{"compound": "a single Ir adatom on Cu(100)", "method": "transition-state theory on r²SCAN+rVV10", "remark": "this method missed its lab check on barriers; the prefactor is assumed, and may be tenfold off", "exchange rate per path with a surface atom at 25 °C [s⁻¹]": 4.7, "exchange rate per path with a surface atom at 100 °C [s⁻¹]": 1100, "exchange rate per path with a surface atom at 250 °C [s⁻¹]": 570000, "exchange rate per path with a surface atom at 400 °C [s⁻¹]": 1.8e+07}
{"compound": "single Cu adatom on Ru(0001) with 0.25 ML Sb substituted into the top layer", "method": "transition-state theory on PBEsol", "remark": "not checked against measurements; the added element's arrangement is assumed; the prefactor is assumed, and may be tenfold off", "exchange rate per path with a surface atom at 25 °C [s⁻¹]": 4.5e-06, "exchange rate per path with a surface atom at 100 °C [s⁻¹]": 0.017, "exchange rate per path with a surface atom at 250 °C [s⁻¹]": 190, "exchange rate per path with a surface atom at 400 °C [s⁻¹]": 35000}
{"compound": "single Cu adatom on Mo(110) with 0.25 ML Au substituted into the top layer", "method": "transition-state theory on PBEsol with r²SCAN+rVV10's prefactor", "remark": "not checked against measurements; the added element's arrangement is assumed; the prefactor is assumed, and may be tenfold off", "exchange rate per path with a surface atom at 25 °C [s⁻¹]": 170, "exchange rate per path with a surface atom at 100 °C [s⁻¹]": 18000, "exchange rate per path with a surface atom at 250 °C [s⁻¹]": 3.8e+06, "exchange rate per path with a surface atom at 400 °C [s⁻¹]": 7.3e+07}
{"compound": "Pt adatom on Al(111)", "method": "transition-state theory on r²SCAN+rVV10", "remark": "this method missed its lab check on barriers; the prefactor is assumed, and may be tenfold off", "exchange rate per path with a surface atom at 25 °C [s⁻¹]": 1400, "exchange rate per path with a surface atom at 100 °C [s⁻¹]": 100000, "exchange rate per path with a surface atom at 250 °C [s⁻¹]": 1.3e+07, "exchange rate per path with a surface atom at 400 °C [s⁻¹]": 2e+08}
{"compound": "a single Mo adatom on Ta(110) with Ir in a quarter of its top layer", "method": "transition-state theory on r²SCAN+rVV10", "remark": "not checked against measurements; the added element's arrangement is assumed; the prefactor is assumed, and may be tenfold off", "exchange rate per path with a surface atom at 25 °C [s⁻¹]": 7.4e-11, "exchange rate per path with a surface atom at 100 °C [s⁻¹]": 3.1e-06, "exchange rate per path with a surface atom at 250 °C [s⁻¹]": 0.56, "exchange rate per path with a surface atom at 400 °C [s⁻¹]": 470}
{"compound": "single Co adatom on fcc Co(100)", "method": "transition-state theory on RPBE", "remark": "the same calculation in r2SCAN+rVV10 missed its lab check on barriers; the prefactor is assumed, and may be tenfold off", "exchange rate per path with a surface atom at 25 °C [s⁻¹]": 0.00012, "exchange rate per path with a surface atom at 100 °C [s⁻¹]": 0.25, "exchange rate per path with a surface atom at 250 °C [s⁻¹]": 1500, "exchange rate per path with a surface atom at 400 °C [s⁻¹]": 180000}
{"compound": "lone iron adatom on Fe(100)", "method": "transition-state theory on RPBE", "remark": "the same calculation in r2SCAN+rVV10 missed its lab check on barriers; the search for paths was incomplete; a saddle lies slightly off the traced path; the prefactor is assumed, and may be tenfold off", "exchange rate per path with a surface atom at 25 °C [s⁻¹]": 4.6e-09, "exchange rate per path with a surface atom at 100 °C [s⁻¹]": 0.00010, "exchange rate per path with a surface atom at 250 °C [s⁻¹]": 9.9, "exchange rate per path with a surface atom at 400 °C [s⁻¹]": 6100}
{"compound": "adsorbed Cu monomer on a pseudomorphic Ag double layer on W(110)", "method": "transition-state theory on r²SCAN+rVV10", "remark": "not checked against measurements; a lower site may have been missed; a lower route may have been missed; the added element's arrangement is assumed; the prefactor is assumed, and may be tenfold off", "exchange rate per path with a surface atom at 25 °C [s⁻¹]": 0.21, "exchange rate per path with a surface atom at 100 °C [s⁻¹]": 92, "exchange rate per path with a surface atom at 250 °C [s⁻¹]": 94000, "exchange rate per path with a surface atom at 400 °C [s⁻¹]": 4.4e+06}
{"compound": "lone gold adatom on Au(100)", "method": "transition-state theory on PBEsol with r²SCAN+rVV10's prefactor", "remark": "the same calculation in r2SCAN+rVV10 missed its lab check on barriers; the prefactor is assumed, and may be tenfold off", "exchange rate per path with a surface atom at 25 °C [s⁻¹]": 2.8e+06, "exchange rate per path with a surface atom at 100 °C [s⁻¹]": 4.3e+07, "exchange rate per path with a surface atom at 250 °C [s⁻¹]": 9.8e+08, "exchange rate per path with a surface atom at 400 °C [s⁻¹]": 5.5e+09}
{"compound": "Mo adatom on Rh(110)", "method": "transition-state theory on RPBE with PBEsol's prefactor", "remark": "the same calculation in r2SCAN+rVV10 missed its lab check on barriers; the adatom is metastable, as it's lower once it enters or rearranges the surface; the prefactor is assumed, and may be tenfold off", "exchange rate per path with a surface atom at 25 °C [s⁻¹]": 2.4e+06, "exchange rate per path with a surface atom at 100 °C [s⁻¹]": 3.7e+07, "exchange rate per path with a surface atom at 250 °C [s⁻¹]": 8.4e+08, "exchange rate per path with a surface atom at 400 °C [s⁻¹]": 4.8e+09}
{"compound": "W adatom on Pt(111)", "method": "transition-state theory on RPBE with r²SCAN+rVV10's prefactor", "remark": "the same calculation in r2SCAN+rVV10 missed its lab check on barriers; the prefactor is assumed, and may be tenfold off", "exchange rate per path with a surface atom at 25 °C [s⁻¹]": 0.012, "exchange rate per path with a surface atom at 100 °C [s⁻¹]": 10, "exchange rate per path with a surface atom at 250 °C [s⁻¹]": 22000, "exchange rate per path with a surface atom at 400 °C [s⁻¹]": 1.6e+06}
{"compound": "Rh adatom on Ir(110)", "method": "transition-state theory on r²SCAN+rVV10 with PBEsol's prefactor", "remark": "this method missed its lab check on barriers; the program warned about an electronic state; the slab's magnetism may be an artefact; the prefactor is assumed, and may be tenfold off", "exchange rate per path with a surface atom at 25 °C [s⁻¹]": 9.9e-10, "exchange rate per path with a surface atom at 100 °C [s⁻¹]": 1.7e-05, "exchange rate per path with a surface atom at 250 °C [s⁻¹]": 1.2, "exchange rate per path with a surface atom at 400 °C [s⁻¹]": 560}